Simulation summary

Calculations on O2-for-Te substitution in a suspended 2H-MoTe2 monolayer with r²SCAN+rVV10 yield a most stable charge with Fermi level in mid gap of 0.00 e.

Calculations on ruthenium-doped penta-PdSe2 monolayer, ruthenium on the palladium site, free-standing with hybrid DFT (HSE06) yield a most stable charge with Fermi level in mid gap of 0.00 e, a highest stable charge of 0.00 e and a lowest stable charge of -1 e.

Calculations on Ge-substituted h-BN monolayer with an adjacent V_N, Ge on the B sublattice, free-standing with hybrid DFT (HSE06) yield a most stable charge with Fermi level in mid gap of 0.00 e, a highest stable charge of 1 e and a lowest stable charge of -1 e.

Calculations on 2H-WSe2 (monolayer, free-standing), defect: V_Se with dielectric-dependent range-separated hybrid r²SCAN yield a most stable charge with Fermi level in mid gap of 0.00 e, a highest stable charge of 0.00 e and a lowest stable charge of -1 e.

With hybrid DFT (HSE06), we obtain for C substituting for S beside an empty S site in the other S sublayer of an unsupported 2H-MoS2 monolayer a most stable charge with Fermi level in mid gap of 0.00 e, a highest stable charge of 0.00 e and a lowest stable charge of -1 e.

Calculations on a single Cl atom adsorbed on a suspended 2H-MoSe2 monolayer with rev-vdW-DF2 yield a most stable charge with Fermi level in mid gap of -1 e.

With hybrid DFT (HSE06), we obtain for Se-site Sn in free-standing 1T-PtSe2 single layer a most stable charge with Fermi level in mid gap of 0.00 e, a highest stable charge of 1 e and a lowest stable charge of -1 e.

With rev-vdW-DF2, we obtain for free-standing 2H-WTe2 monolayer with O at the Te site a most stable charge with Fermi level in mid gap of 0.00 e.

Calculations on interstitial S inside the layer of free-standing monolayer GaS with rev-vdW-DF2 yield a most stable charge with Fermi level in mid gap of 0.00 e.

Calculations on free-standing 2H-WS2 monolayer with P at the S site with hybrid DFT (HSE06) yield a most stable charge with Fermi level in mid gap of -1 e, a highest stable charge of 0.00 e and a lowest stable charge of -1 e.

With rev-vdW-DF2, we obtain for S-site F in free-standing 1T-SnS2 single layer a most stable charge with Fermi level in mid gap of 1 e.

With dielectric-dependent range-separated hybrid r²SCAN, we obtain for Se-site Sn in free-standing InSe single layer a most stable charge with Fermi level in mid gap of 0.00 e, a highest stable charge of 1 e and a lowest stable charge of -2 e.

Calculations on Ir on Pt's site beside a vacancy of S in free-standing monolayer 1T-PtS2 with hybrid DFT (HSE06) yield a most stable charge with Fermi level in mid gap of 0.00 e, a highest stable charge of 1 e and a lowest stable charge of -1 e.

With r²SCAN+rVV10, we obtain for Si on Mo's site in free-standing monolayer MoSi2N4 a most stable charge with Fermi level in mid gap of -1 e.